Within optB88-vdW//r²SCAN+rVV10, the reaction N-H* + Ru(EtCp)2 → N-Ru(EtCp)* + EtCpH (Ru(EtCp)2 = bis(ethylcyclopentadienyl)ruthenium) at a full inhibitor layer of HCOOH (bound by HCOOH + NH2* → CHO2* + NH3; 4.3 per nm²), less one molecule per cell, on amorphous Si3N4 with 4.3 NH2 and 4.3 NH per nm² (1.16 nm² cell) (remark: not checked against measurements; an unconfirmed saddle; crowded by its periodic images; its edge-sharing tetrahedra may be unusually reactive; one patch of a glass that a learned potential made; the slab has a lower form) is found to have an activation barrier (from the adsorbed state) of 2.90 eV.

Within ωB97M-V//r²SCAN+rVV10 with a CCSD(T) cluster correction, the etch step (*Si)SiF3 → *SiF + SiF2(g) (SiF2 leaving; once the site has reacted with 2 F2) on silicon (100)-(2×1) with a single fluorine on each dimer atom (1.18 nm² slab cell) (remark: r2SCAN+rVV10 missed its lab check on barriers) is found to have an activation barrier of 2.43 eV, a reverse barrier (from the adsorbed products) of 0.26 eV and an overall barrier (largest rise from any state to a later one, desorption included) of 2.47 eV.

Within HSE06-D3(BJ)//r²SCAN+rVV10, the reaction AlCl3(g) + H* → AlCl2* + HCl(g) (exchange with a surface group; the molecule's Cl atom bonds to the surface group's H atom, and the rest of the molecule stays on the surface) at a surface Ga atom on H-covered GaN(0001) surface (H-covered to 0.75 monolayer, 1.05 nm² periodic surface cell) (remark: not checked against measurements) is found to have an activation barrier (from an intermediate) of 1.33 eV, a transition-state energy (relative to the separated reactants) of -0.94 eV, a reverse barrier (from an intermediate) of 1.05 eV and an overall barrier (largest rise from any state to a later one, desorption included) of 1.99 eV.

Within HSE06-D3(BJ)//r²SCAN+rVV10, the reaction O-SiMe3* + ZrCp(NMe2)3 → O-Zr(C5H5)(NMe2)2* + SiMe3(NMe2) (inhibitor's displacement; following O-H* + SiMe3(NMe2) → O-SiMe3* + HNMe2; the grafted Si is bonded to one O of the surface) on silanol-terminated SiO2(101) in the α-cristobalite structure, α_OH = 4.9 OH/nm² (single silanols only) (in-plane supercell area 1.63 nm²) (remark: not checked against measurements; a lower path may exist) is found to have an activation barrier (from the adsorbed state) of 2.30 eV, a transition-state energy (relative to the separated reactants) of 1.08 eV and a reverse barrier (from the adsorbed products) of 0.76 eV.

Within r²SCAN+rVV10, the reaction SiH2CH3* → SiH2* + CH3* (decomposition of an adsorbed fragment; the group's CH3 moves to a surface Ge atom that is two bonds from its site, and its Si atom bonds to a surface Ge atom that is two bonds from its site) at the two atoms of one dimer (Ge-SiH2CH3 and Ge-H) on Si(001) 2×1 surface with the first layer replaced by Ge, without co-adsorbates (in-plane supercell area 2.36 nm²) (remark: this method missed its lab check on barriers; a state with two lone dangling bonds may have a lower, spin-polarized form; a structure isn't fully relaxed) is found to have an activation barrier of 1.65 eV and a reverse barrier of 1.53 eV.

Within HSE06-D3(BJ)//r²SCAN+rVV10, the ligand transfer F* + SiHCl(CH3)2 → Cl* + SiHF(CH3)2, which hands Cl to a top Al atom (originally bonded to 3 O and 3 F) on fluorinated α-Al2O3(0001) with 15.3 F/nm² (1.37 nm² slab cell) (remark: r2SCAN+rVV10 missed its lab check on barriers; a surface atom is also pulled from its site) is found to have an activation barrier (from the adsorbed state) of 2.87 eV, a transition-state energy (relative to the separated reactants) of 2.49 eV, a reverse barrier (from the adsorbed products) of 0.99 eV and an overall barrier (largest rise from any state to a later one, desorption included) of 2.87 eV.